PBEsol run on Cd4PbTe2Se3 in Cm finished: B_0 = 32 GPa
PBEsol run on BiRbSe2 in R-3m finished: B_0 = 35 GPa
PET-MAD-S 1.6 (machine-learned potential) run on MgCdZnTe3 in Imm2 finished: B_0 = 40 GPa
HSE06 run on MnZn3O4 in P-43m finished: B_0 = 138 GPa